Compound & Space group & Case & Functional & Remark & Result \\
\hline
InAg$_{3}$O$_{2}$ & Cmce & -1.5% isotropic strain within the (100) plane & PET-OMat-S (machine-learned potential) & doubtful: it relaxed to a cell whose proportions differ from the given one's by over 8% & energy relative to the unstrained cell 0.839 meV/atom; mean in-plane stress, positive in tension -0.356 GPa \\
NaLiHg & P-6m2 & - & SevenNet-0 (machine-learned potential) & - & lowest optical phonon at the zone centre (negative if imaginary) -43.09 cm⁻¹ \\
Pt$_{2}$Zn$_{3}$ & P6$_{3}$/mmc & - & r²SCAN & - & density of states within about 0.2 eV of the Fermi level 0.328 states/eV per atom \\
Fe$_{4}$Ni & Fmmm & +2% isotropic strain within the (001) plane & EAM (force field) & - & volume 11.8 Å³/atom \\